{"formula": "Ca2SnO4(100) surface", "sg": "#55", "case": "14.3-Å-thick slab", "xc": "GGA-PBEsol", "surface energy σ [J/m2]": 1.6}
{"formula": "K2TiAs2", "sg": "#72", "xc": "HSE", "theoretical width of the largest electronic gap close to EF [eV]": 0.947, "theoretical highest occupied to lowest unoccupied eigenvalue gap [eV]": 0.947}
{"formula": "TiMo2Mn", "sg": "#216", "case": "vanadium on the Mn site, 1 out of 8", "xc": "GGA-PBEsol", "substitutional energy [eV]": 0.1}
{"formula": "Sc7In", "sg": "#225", "case": "Lu on the Sc site (next to 2 In and 10 Sc), 1 out of 28", "xc": "GGA-PBEsol", "remark": "doubtful: the average over energy may be far from the value at the Fermi level itself, and can even change the other way", "mean density of states in a window of roughly ±0.4 eV centred on EF [states/eV per atom]": 1.548}
{"formula": "Cu6Zn5Ge", "sg": "P2/m", "case": "(001) surface, 6.4 Å film", "xc": "r²SCAN", "electron work function [eV]": 4.8}
{"formula": "Ta2CuAl5", "sg": "#123", "case": "neutral missing Cu atom, 32-atom supercell, elemental reference states", "xc": "r²SCAN", "ΔEf [eV]": 1.6}
{"formula": "Ca2PtRhSi2", "sg": "#11", "xc": "GGA-PBEsol", "mean density of states in a window of roughly ±0.4 eV centred on EF [states/eV per atom]": 0.524}
{"formula": "CrCu8", "sg": "#139", "xc": "MACE-MPA-0 (machine-learned potential)", "remark": "without LO-TO splitting", "highest-frequency Γ mode without LO–TO splitting [cm^-1]": 213}